DFT results

BEEF-vdW predicts that MgHg3S2Se2 in R-3m has a calculated E_gap of 0.00 eV.

HISS predicts that HgLi2SiTe4 in I-42m has a calculated E_gap of 1.95 eV.

DD-RSH-CAM gives WInN3 in P2_1/m a calculated E_gap of 2.29 eV.

HISS gives TiHf2NbC4 in Pmm2 (on the lattice of TiTa2NbC4) a calculated E_gap of 0.00 eV.